Simulation summary

1. Cs2Pd(NO2)2Cl2 (P-1): r²SCAN electron density of states mass 3.3 m_e, effective density of conduction states at 300 K 1.5e+20 per cm³, distance to the next conduction band 0.21 eV, hole mass 20 m_e, hole density of states mass 17 m_e, effective density of valence states at 300 K 1.8e+21 per cm³